First-principles data

PBEsol on r²SCAN+rVV10 geometries run on MFM capacitor at V = 0 (film: Pca21 ZrO₂ (001), both electrodes: Mo (110)), 8 cation planes thick, bcc Mo strained to fit the film, abrupt single-domain model, polarization counted from cubic fluorite, with 1/2 O removed for each outermost cation at its top interface (remark: not checked against measurements) finished: difference in average electron barrier height of the two interfaces (polarization up minus down) = -0.14 eV, energy difference between polarization states (up minus down) = 0.07 J/m2